Simulation summary

Q: What does r²SCAN+rVV10 give for the reaction CH2* → CH* + H* (decomposition of an adsorbed fragment; the group's H moves to a surface Si atom that is two bonds from its site) bridging the two atoms of one dimer (Si and Si) on Si(001) 2×1 surface without co-adsorbates (2.36 nm² surface cell)?
A: The transition-state interatomic distance of the H–Si bond made in the reaction is 1.68 angstrom, the transition-state interatomic distance of the C–H bond broken in the reaction is 1.91 angstrom and the lower bound on the imaginary frequency of the transition state is 962 cm^-1.